formula & space group & system & theory & theoretical band gap [eV] & measured \\
\hline
AgS$_{2}$Tl & C2/m & - & WC & 0.00 & AgS2Tl (phase not stated): band gap = 1.1 eV \\
Al$_{6}$Ni$_{5}$Ru & Cmmm & (010) face, 18.4 Å thick & OFR2 & 0.00 & - \\
AlAuSr$_{2}$ & R3m & - & r2SCAN+SOC & 0.00 & - \\
Ti2Pt3 & Cmcm & (001) surface, 9.2 Å film & HSE12 & 0.00 & - \\
LuSbI6 & C2, no. 5 & 2D sheet, 1-layer & HSE06+D3 & 3.43 & - \\
Ru$_{5}$Ta$_{2}$W & Fmm2 & - & DFT-HSE06 & 0.00 & - \\
Y2PtTe & R3m & (11-20) surface, 12.4 Å film & DFT-HSE06 & 0.00 & - \\
AcLi$_{2}$RbSb$_{2}$ & C2/m & - & DFT-HSE06 & 1.29 & - \\
Al$_{8}$Cu & I4/mmm & - & DFT-HSE06 & 0.00 & - \\
PdAg4Sn & - & (100) film, about 9 Å thick (on the ordered crystal's own axes), with Ni for the outermost Ag & DFT-HSE06 & 0.00 & - \\
HfS$_{4}$Zr & C2/m & 2D sheet, thickness of 2 layers & HSE06+D3 & 1.96 & - \\
Ba2TaN3 & C2/c & (001) surface, 19.7 Å film & DFT-r2SCAN & 2.16 & - \\